Ba2RhIrN2 (Pmmm) / DFT-r2SCAN / electrons per atom (filled shells, Ba 5p) 6.0 / band centre from the Fermi level (filled shells, Ba 5p) -12.99 eV / electrons per atom (filled shells, Rh 4d) 8.0 / band centre from the Fermi level (filled shells, Rh 4d) -2.21 eV / electrons per atom (filled shells, Ir 5d) 7.7 / band centre from the Fermi level (filled shells, Ir 5d) -2.38 eV
Sr2YPaN4 (P2/m) / DFT-r2SCAN / electron mass (along [101]) 0.37 m_e / electron mass (along b) 0.39 m_e / electron mass (at 3° from [10−1]) 1.3 m_e
tetragonal CoZr4Si (P4/mcc) / DFT-r2SCAN / net moment 0.01 μB per atom
monoclinic HgPbCsCl5 (C2/c) / r2SCAN+rVV10 / mean Bader basin volume (Cs) 38.6 Å³ / mean Bader basin volume (Pb) 24.5 Å³ / mean Bader basin volume (Hg) 25.5 Å³ / mean Bader basin volume (Cl) 35.3 Å³
monoclinic PaCu2K2Te4 (C2/m) / r2SCAN+rVV10 / nearest neighbours (Cu–Te) 2.64 Å / nearest neighbours (Pa–Te) 3.07 Å / nearest neighbours (K–Te) 3.46 Å
Mg4NiAg2 (R-3m) / DFT-r2SCAN / mean Bader basin volume (Mg) 7.1 Å³ / mean Bader basin volume (Ni) 24.3 Å³ / mean Bader basin volume (Ag) 38.5 Å³
tetragonal ordered SrSe0.25S0.75 (P4/mmm) / r2SCAN+rVV10 / shear modulus 34.6 GPa / Young's modulus 85.0 GPa / Poisson ratio 0.23 / density 3.89 g/cm³ / hydrostatic bulk modulus 52.1 GPa / universal anisotropy index 0.60
YPd6In (P4/mmm) / DFT-r2SCAN / permittivity at 633 nm (ε1) 6.1 / permittivity at 633 nm (ε2) 25
orthorhombic FeSe4O10 (Pnc2) / r2SCAN+U shifted to the HSE06 gap / refractive index at long wavelengths 3.74 / electronic permittivity 14.0 / refractive index at 589 nm 1.63 / birefringence at long wavelengths 1.949 / birefringence at 589 nm 0.887 / onset of direct absorption at 1 per μm 0.54 eV
hexagonal Ge3Sb2O9 (P63/m) / r2SCAN+rVV10 / electron density of states mass 2.2 m_e / effective density of conduction states at 300 K 8e+19 per cm³ / distance to the next conduction band 0.52 eV / hole mass 1.6 m_e / hole density of states mass 1.6 m_e / effective density of valence states at 300 K 5.2e+19 per cm³
CrZrF6 (I4/mmm) / r2SCAN+U shifted to the HSE06 gap / refractive index at long wavelengths 1.44 / electronic permittivity 2.07 / refractive index at 589 nm 1.45 / birefringence at long wavelengths 0.016 / birefringence at 589 nm 0.017 / Abbe number 52
hexagonal Rh2Ca (P63/mmc) / DFT-HSE06 / calculated band gap 0.00 eV [lab value: Rh2Ca (C15, Fd-3m): band gap = 0 eV (a metal, no gap)]